DFT results

WF6 adsorbed on a full inhibitor layer of acetic acid (bound by AcOH + OH* → C2H3O2* + H2O; 5.4 per nm²), less one molecule per cell, on amorphous Al2O3 with 7.2 OH/nm² (1.11 nm² periodic slab, gas held at 10 Pa) was studied in transition-state theory on HSE06-D3(BJ)//r2SCAN+rVV10 (remark: not checked against measurements; one patch of a glass that a learned potential made; the reference layer relaxed to a lower form; the slab has a lower form; with estimated vibrations), where its base-10 logarithm of the equilibrium fractional coverage of the intact adsorbate at 400 °C, without reactions equals -8.1. (1-ethyl-1,4-cyclohexadiene)(ethylbenzene)ruthenium adsorbed on a full inhibitor layer of butylphosphonic acid (bound by BuPO3H2 → PC4H10O3* + ½ H2; 5.6 per nm²) on bare TiN(100) (1.78 nm² cell, gas at 10 Pa) was studied in transition-state theory on optB88-vdW//r2SCAN+rVV10 (remark: not checked against measurements; its electronic state is in doubt; with estimated vibrations), where its base-10 logarithm of the equilibrium fractional coverage of the intact adsorbate at 250 °C, without reactions equals -9.3. Within transition-state theory on r2SCAN+rVV10, HfCl4 adsorbed on a full inhibitor layer of butanal (bound by butanal → C4H7O* + ½ H2; 4.0 per nm²), less one molecule per cell, on pristine W(110) (1.48 nm² periodic slab, gas held at 10 Pa) (remark: not checked against measurements; with estimated vibrations) is found to have a base-10 logarithm of the equilibrium fractional coverage of the intact adsorbate at 250 °C, without reactions of 0.0. Aniline adsorbed on (101) surface of α-cristobalite SiO2 at a coverage of 4.9 NH2 nm⁻² (1.63 nm² periodic slab, gas held at 10 Pa) was studied in transition-state theory on ωB97M-V//r2SCAN+rVV10 (remark: not checked against measurements; the slab has a lower form; the surface is metastable, as it has a lower form), where its base-10 logarithm of the equilibrium fractional coverage of the intact adsorbate at 250 °C, without reactions equals -6.5. Within transition-state theory on ωB97M-V//r2SCAN+rVV10, H2 adsorbed on a full inhibitor layer of acetylacetone (enol) (bound by Hacac + NH2* → C5H7O2* + NH3; 3.4 per nm²) on non-crystalline Si3N4 with 4.3 surface NH2 and 4.3 surface NH per square nanometer (1.16 nm² periodic slab, gas held at 10 Pa) (remark: r2SCAN+rVV10 missed its lab check on layers' densities and losses; one patch of a glass that a learned potential made; the slab has a lower form) is found to have a base-10 logarithm of the equilibrium fractional coverage of the intact adsorbate at 250 °C, without reactions of -7.6. (cyclopentadienyl)tris(dimethylamido)hafnium adsorbed on model native oxide of Cu: Cu2O(100), bridging OH coverage 5.6 per nm² (1.43 nm² periodic slab, gas held at 10 Pa) was studied in transition-state theory on rev-vdW-DF2//r2SCAN+rVV10 (remark: not checked against measurements), where its base-10 logarithm of the equilibrium fractional coverage of the intact adsorbate at 250 °C, without reactions equals -7.2. Within transition-state theory on optB88-vdW//r2SCAN+rVV10, bis(ethylcyclopentadienyl)ruthenium adsorbed on a full inhibitor layer of butylphosphonic acid (bound by BuPO3H2 → PC4H10O3* + ½ H2; 5.9 per nm²), less one molecule per cell, on pristine Mo(110) (1.54 nm² periodic slab, gas held at 10 Pa) (remark: not checked against measurements; the reference layer relaxed to a lower form; with estimated vibrations) is found to have a base-10 logarithm of the equilibrium fractional coverage of the intact adsorbate at 250 °C, without reactions of -6.9. (cyclopentadienyl)tris(dimethylamido)hafnium adsorbed on a full inhibitor layer of butanethiol (bound by BuSH + OH* → C4H9S* + H2O; 3.3 per nm²) on amorphous HfO2 with 6.7 OH/nm² (1.19 nm² periodic slab, gas held at 10 Pa) was studied in transition-state theory on optB88-vdW//r2SCAN+rVV10 (remark: not checked against measurements; one patch of a glass that a learned potential made; with estimated vibrations), where its base-10 logarithm of the equilibrium fractional coverage of the intact adsorbate at 250 °C, without reactions equals -5.7. Within transition-state theory on optB88-vdW//r2SCAN+rVV10, tetrakis(dimethylamido)titanium adsorbed on a full inhibitor layer of aniline (bound by aniline → C6H6N* + ½ H2; 1.9 per nm²), less one molecule per cell, on pristine Ru(0001) (1.57 nm² periodic slab, gas held at 10 Pa) (remark: not checked against measurements; with estimated vibrations) is found to have a base-10 logarithm of the equilibrium fractional coverage of the intact adsorbate at 250 °C, without reactions of 0.0. Within transition-state theory on rev-vdW-DF2//r2SCAN+rVV10, MoOCl4 adsorbed on amorphous WO3 with 4.1 OH/nm² (model of the native oxide on W) (1.46 nm² periodic slab, gas held at 10 Pa) (remark: not checked against measurements; one patch of a glass that a learned potential made) is found to have a base-10 logarithm of the equilibrium fractional coverage of the intact adsorbate at 250 °C, without reactions of -6.3. WF6 adsorbed on bare Co(0001) (0.84 nm² cell, gas at 10 Pa) was studied in transition-state theory on r2SCAN+rVV10, where its base-10 logarithm of the equilibrium fractional coverage of the intact adsorbate at 250 °C, without reactions equals -5.6. Within transition-state theory on optB88-vdW//r2SCAN+rVV10, tris(acetylacetonato)ruthenium adsorbed on amorphous Ta2O5 with 4.7 OH/nm² (1.27 nm² periodic slab, gas held at 10 Pa) (remark: not checked against measurements; crowded by its periodic images; one patch of a glass that a learned potential made; the slab has a lower form) is found to have a base-10 logarithm of the equilibrium fractional coverage of the intact adsorbate at 250 °C, without reactions of 0.0. Within transition-state theory on rev-vdW-DF2//r2SCAN+rVV10, 1,3-diisopropylimidazol-2-ylidene adsorbed on bare Cu(111) (1.48 nm² cell, gas at 10 Pa) (remark: this method missed its lab check on desorption) is found to have a base-10 logarithm of the equilibrium fractional coverage of the intact adsorbate at 250 °C, without reactions of 0.0. Within transition-state theory on r2SCAN+rVV10, HfCl4 adsorbed on a full inhibitor layer of aniline (bound by aniline → aniline*; 1.8 per nm²), less one molecule per cell, on pristine Pt(111) (1.67 nm² periodic slab, gas held at 10 Pa) (remark: not checked against measurements; with estimated vibrations) is found to have a base-10 logarithm of the equilibrium fractional coverage of the intact adsorbate at 250 °C, without reactions of 0.0. Within transition-state theory on HSE06-D3(BJ)//r2SCAN+rVV10, MoCl5 adsorbed on a full inhibitor layer of aniline (bound by aniline + OH* → C6H6N* + H2O; 2.3 per nm²) on hydroxylated m-ZrO2(-111) surface (4.5 bridging OH/nm²) (1.33 nm² periodic slab, gas held at 10 Pa) (remark: not checked against measurements; with estimated vibrations) is found to have a base-10 logarithm of the equilibrium fractional coverage of the intact adsorbate at 400 °C, without reactions of 0.0.